DFT results

amorphous InGaZnO4, O atom (bonded to 1 In and 3 Zn; 3.15 Å from the defect) at interstitial H (charge -1; as H on metal; nearest metals Zn at 1.7 Å, Zn at 1.7 Å, Ga at 2.8 Å, Zn at 3.4 Å and Ga at 3.5 Å) by r²SCAN (remark: not checked against measurements; a learned potential made the glass; usually not the lowest form at this charge; includes a lasting rearrangement of the glass; without the cell's charged background, about 0.2 eV higher per unit of positive charge; with the core hole its sign may differ) → initial-state O 1s core-level binding energy shift relative to the O average in the defect-free film -0.13 eV, initial-state O 1s core-level binding energy shift relative to the same atom in the defect-free structure 0.19 eV
amorphous indium gallium zinc oxide with an atomic ratio of In:Ga:Zn = 4:2:3, O atom (bonded to 1 In and 1 Ga; 2.94 Å from the defect) at an O vacancy (charge 0; the missing O was bonded to 2 In, 1 Ga and 1 Zn; nearest metals In at 1.7 Å, Zn at 1.9 Å, In at 2.5 Å, Ga at 2.6 Å and Zn at 3.5 Å) by r²SCAN (remark: not checked against measurements; a learned potential made the glass; it may ionize in a larger cell; with the core hole its sign may differ) → initial-state O 1s core-level binding energy shift relative to the O average in the defect-free film -0.46 eV, initial-state O 1s core-level binding energy shift relative to the same atom in the defect-free structure 0.09 eV